Computed values

When tetragonal IrRu8 intermetallic in #139 is calculated with GAM, the formation energy from the elements is 0.07 eV/atom.

When orthorhombic Ba4TiRuO8 (barium titanium ruthenium oxide) in #65 (-1.5% [010] uniaxial strain) is calculated with r2SCAN meta-GGA, the highest spin moment of any atom is 1.414 μ_B, the strain energy E_s is 1.951 meV/atom and the uniaxial stress (tension positive) is -2.540 GPa.

When monoclinic CaBaGeS4 in #11 (-3% [100] uniaxial strain) is calculated with evGW0@PBEsol, the computed electronic band gap is 4.15 eV.

We ran HSEsol on CdMg5Se6 in P3m1 and found that its computed min. direct gap is 2.643 eV.

When orthorhombic trisilver phosphate in #62 is calculated with MACE-MPA-0 (machine-learned potential), the formation energy from the elements is -1.20 eV/atom. In experiments on Ag3PO4 (P-43n), the formation enthalpy is -1005 kJ/mol (298 K).

We ran r2SCAN meta-GGA on trigonal ordered SrCd0.5Zn0.5OS in #156 and found that its second-order elastic constant C13 is 46.92 GPa, its second-order elastic constant C33 is 91.85 GPa, its second-order elastic constant C44 is 31.08 GPa, its Poisson's ratio (Voigt–Reuss–Hill average) is 0.307, its polycrystalline longitudinal sound velocity is 4.824 km/s and its transverse acoustic velocity v_T in polycrystalline form is 2.548 km/s.

When hexagonal Fe6CoNi intermetallic in #187 is calculated with LDA (VWN), the DOS near E_F (about ±0.2 eV) is 1.610 states/eV per atom and the highest spin moment of any atom is 2.395 μ_B.

When rhombohedral CsReCl6 (cesium rhenium chloride) in #166 is calculated with DFT-LDA, the magnetic moment is 0.25 μ_B/atom.